DFT results

| Compound | Symmetry | lab value | Theory | Result |
|---|---|---|---|---|
| M'-GdTaO₄ | - | - | r²SCAN | density 8.81 g/cm^3; energy above the lowest-energy combination of other phases -62 meV per atom; E_coh per atom 7.38 eV atom⁻¹ |
| Hf5Si3N | P63/mcm | - | r²SCAN+rVV10 | density 11.39 g/cm^3; energy above the lowest-energy combination of other phases -17 meV per atom; E_coh per atom 6.99 eV atom⁻¹; D(E_F) 0.30 per eV per atom |
| CaNb2O4 | Pbcm | - | r²SCAN | density 5.47 g/cm^3; energy above the lowest-energy combination of other phases -80 meV per atom; E_coh per atom 6.69 eV atom⁻¹ |
| rutile-type IrO₂ | - | density 11.7 g/cm³, cohesive energy 4.6736 eV per atom (tetragonal, 0 K) | r²SCAN | density 11.70 g/cm^3; E_coh per atom 5.22 eV atom⁻¹; D(E_F) 0.469 per eV per atom |